B2GP-PLYP-D3(BJ)//ωB97X-D3(BJ) gives the reaction NbO(OH)(g) + e⁻ → Nb(OH)⁺(g) + O⁻(g) + e⁻ (remark: not checked against measurements) a thermochemical threshold energy at 0 K of 12.76 eV.

B2GP-PLYP-D3(BJ)//ωB97X-D3(BJ) gives H⁺ fragment ion production via e⁻ + GaHI2 → GaI2 + H⁺ + 2e⁻ in the gas phase (remark: not checked against measurements) a thermochemical threshold energy at 0 K of 16.52 eV.

r2SCAN-D4//ωB97X-D3(BJ) predicts that the gas-phase DEA reaction GeF2(NH2)2 + e⁻ → GeF(NH2)2 + F⁻ (remark: not checked against measurements) has a thermochemical threshold energy at 0 K of 2.15 eV.

PBE0-D3(BJ)//ωB97X-D3(BJ) predicts that the reaction TiCl(NH3)(g) + e⁻ → Ti(NH3)⁺(g) + Cl⁻(g) + e⁻ (remark: not checked against measurements; a ground state's spin is unsure) has a thermochemical threshold energy at 0 K of 6.60 eV.

ωB97M-V//ωB97X-D3(BJ) gives the gas-phase ion-pair formation e⁻ + TaCl3(NH2) → TaCl2(NH2)⁺ + Cl⁻ + e⁻ (remark: not checked against measurements) a thermochemical threshold energy at 0 K of 7.83 eV.

ωB97M-V//ωB97X-D3(BJ) predicts that the ionizing electron–Fe(CO)3(PH3) collision in the gas phase that yields the Fe(CO)2(PH3) cation, a neutral CO fragment and 2 free electrons (remark: not checked against measurements; far from the other functionals; a ground state's spin is unsure) has a thermochemical threshold energy at 0 K of 7.31 eV.

PBE0-D3(BJ)//ωB97X-D3(BJ) gives the gas-phase ion-pair formation e⁻ + InH3(SMe2) → InH2(SMe2)⁺ + H⁻ + e⁻ (remark: not checked against measurements) a thermochemical threshold energy at 0 K of 7.97 eV.

B2GP-PLYP-D3(BJ)//ωB97X-D3(BJ) predicts that the gas-phase ion-pair formation e⁻ + GeMe(OMe) → GeMe⁺ + OCH3⁻ + e⁻ (remark: not checked against measurements) has a thermochemical threshold energy at 0 K of 9.38 eV.

PBE0-D3(BJ)//ωB97X-D3(BJ) predicts that the gas-phase DEA reaction ZrCl2Br + e⁻ → ZrCl2 + Br⁻ (remark: not checked against measurements) has a thermochemical threshold energy at 0 K of 1.30 eV.

B2GP-PLYP-D3(BJ)//ωB97X-D3(BJ) predicts that the gas-phase DEA reaction MgCl(OH) + e⁻ → Mg(OH) + Cl⁻ (remark: not checked against measurements) has a thermochemical threshold energy at 0 K of 1.21 eV.

CCSD(T)//ωB97X-D3(BJ) gives the gas-phase dissociative ionization e⁻ + SiMeF → SiF + CH3⁺ + 2 e⁻ (remark: not checked against measurements) a thermochemical threshold energy at 0 K of 13.01 eV.

B2GP-PLYP-D3(BJ)//ωB97X-D3(BJ) predicts that the gas-phase dissociative electron attachment e⁻ + Se(OH)(OMe) → Se(OMe)⁻ + OH (remark: not checked against measurements) has a thermochemical threshold energy at 0 K of 1.03 eV.

PBE0-D3(BJ)//ωB97X-D3(BJ) gives the gas-phase dissociative electron attachment e⁻ + RuCpCl(CO) → RuCp(CO)⁻ + Cl (remark: not checked against measurements) a thermochemical threshold energy at 0 K of 2.83 eV.

ωB97M-V//ωB97X-D3(BJ) predicts that the gas-phase dissociative ionization e⁻ + AlMe3(C2H4) → AlMe2(C2H4) + CH3⁺ + 2 e⁻ (remark: not checked against measurements) has a thermochemical threshold energy at 0 K of 12.46 eV.

B2GP-PLYP-D3(BJ)//ωB97X-D3(BJ) gives the Cl-loss channel forming SnCl2(OCH2CF3)⁻ in DEA to gaseous SnCl3(OCH2CF3) (remark: not checked against measurements) a thermochemical threshold energy at 0 K of -0.73 eV.

B2GP-PLYP-D3(BJ)//ωB97X-D3(BJ) gives the gas-phase dissociative electron attachment e⁻ + HfCl(NMe2)2 → HfCl(NMe2) + NMe2⁻ (remark: not checked against measurements; the spin-orbit correction may lower a closed shell slightly too much) a thermochemical threshold energy at 0 K of 3.47 eV.

ωB97M-V//ωB97X-D3(BJ) gives the gas-phase dissociative ionization e⁻ + GeH(OMe) → Ge(OMe) + H⁺ + 2 e⁻ (remark: not checked against measurements) a thermochemical threshold energy at 0 K of 16.36 eV.

CCSD(T)//ωB97X-D3(BJ) gives the gas-phase dissociative electron attachment e⁻ + SiEtF3 → SiEtF2⁻ + F (remark: not checked against measurements) a thermochemical threshold energy at 0 K of 5.46 eV.

r2SCAN-D4//ωB97X-D3(BJ) gives the gas-phase dissociative ionization e⁻ + AlH2Et → AlHEt + H⁺ + 2 e⁻ (remark: not checked against measurements) a thermochemical threshold energy at 0 K of 17.02 eV.

B2GP-PLYP-D3(BJ)//ωB97X-D3(BJ) gives the gas-phase ion-pair formation e⁻ + AlH3(SMe2) → AlH2(SMe2)⁺ + H⁻ + e⁻ (remark: not checked against measurements) a thermochemical threshold energy at 0 K of 8.50 eV.

B2GP-PLYP-D3(BJ)//ωB97X-D3(BJ) gives NH2⁻ formation from gaseous TaF3(NH2) by electron-induced ion-pair dissociation, leaving TaF3⁺ (remark: not checked against measurements) a thermochemical threshold energy at 0 K of 11.26 eV.

ωB97M-V//ωB97X-D3(BJ) gives the ZrCl3⁺ + Cl + 2e⁻ channel in electron ionization of gaseous ZrCl4 (remark: not checked against measurements) a thermochemical threshold energy at 0 K of 12.74 eV.

B2GP-PLYP-D3(BJ)//ωB97X-D3(BJ) predicts that the gas-phase ion-pair formation e⁻ + IrCp(chd) → Ir(chd)⁺ + Cp⁻ + e⁻ (chd: 1,3-cyclohexadiene) (remark: not checked against measurements) has a thermochemical threshold energy at 0 K of 9.84 eV.

ωB97M-V//ωB97X-D3(BJ) gives the reaction SiClBrI2(g) + e⁻ → SiClBrI⁺(g) + I⁻(g) + e⁻ (remark: not checked against measurements) a thermochemical threshold energy at 0 K of 7.47 eV.